Compound; Space group; Theory; Remark; Magnetic moment per atom [μB/atom]
SrBeF4; P21/c; DFT-r2SCAN; -; 0.00
Na₃LiF₄; Pm-3m, cubic; DFT-r2SCAN; -; 0.00
NaSc(CO₃)₂; R-3, rhombohedral; DFT-r2SCAN; -; 0.00
Ba₃Hf₂O₆(O₂); C2/m, monoclinic; DFT-HSE06; -; 0.00
indium orthoarsenate (InAsO₄); Cmcm, orthorhombic; r2SCAN+rVV10; -; 0.00
ScTi₃Ru₆Si₂; Immm, orthorhombic; DFT-r2SCAN; -; 0.00
NaBi₃O₈; Cmmm, orthorhombic; r2SCAN+rVV10; -; 0.00
Cu₄SiP₁₁; P-4, tetragonal; DFT-r2SCAN; -; 0.00
HfTa2Co2CuInSn2; Imm2; DFT-r2SCAN; -; 0.00
Bi₇SbSi₆O₂₄; R3, rhombohedral; DFT-HSE06; -; 0.00
copper sesquioxide (Cu₂O₃); R-3c, rhombohedral; DFT-HSE06; -; 0.00
Ti₄S₉; R-3m, rhombohedral; r2SCAN+rVV10; -; 0.00
Y7Bi3Te6; P-31m; r2SCAN+rVV10; -; 0.00
Zn₃Ge₅Re₄O₆N₁₀; R3m, rhombohedral; DFT-r2SCAN; -; 0.00
Rb₃Sc₂AlF₁₂; P-1, triclinic; DFT-r2SCAN; -; 0.00
Ca₂Gd₄Al₇Si₃O₂₃N; C2, monoclinic; DFT-r2SCAN; the magnetic order is undecided; 0.00